DFT results

Task: estimate the r2SCAN result for recoil-free γ-ray resonance absorption by iridium-193 in K3Na2IrO6 [C2/m].
Answer: δ_IS (Ir, rel. to Ir metal) 1.50 mm/s

Task: estimate the r2SCAN result for ScBC [Immm].
Answer: 450 nm reflectance 52 %, 550 nm reflectance 53 %, 633 nm reflectance 55 % and 650 nm reflectance 56 %

Task: estimate the r2SCAN+U result for Sr4Y2Cu4Fe2O15 [Fmmm].
Answer: shortest Fe–O bond length 1.81 Å, shortest Cu–O bond length 1.93 Å, shortest Y–O bond length 2.33 Å and shortest Sr–O bond length 2.59 Å

Q: What does r2SCAN give for VNi4Pd3 [I4/mmm]?
A: The average partial charge on vanadium by Bader partitioning is 1.20 e, the average partial charge on nickel by Bader partitioning is -0.02 e and the average partial charge on palladium by Bader partitioning is -0.37 e.

Task: estimate the r2SCAN result for Rh6SnSb [Fm-3m].
Answer: real part of the dielectric function at 633 nm 0.01 and absorptive part ε_2 of the complex permittivity for 633 nm light 35

Q: What does r2SCAN + SOC give for Sr3CaF8 [I4/mmm]?
A: The valence-band spin splitting is 0.00 meV, the valence-band spin-splitting coefficient α is 0.00 eV Å, the spin-orbit-induced spin splitting in the conduction band is 0.00 meV and the conduction band spin splitting parameter α_c is 0.00 eV Å.

Task: estimate the r2SCAN result for Li3AtCl2 [Imm2].
Answer: E_form -1.7 eV atom⁻¹

Task: estimate the r2SCAN+rVV10 result for CsKCdI4 [P21/m].
Answer: magnitude of the K quadrupole coupling constant 1.16 MHz, highest NQR transition frequency for K 0.617 MHz, main component V_zz of the EFG tensor at Cd 1.57 ×10²¹ V/m² and η_Q(Cd) 0.61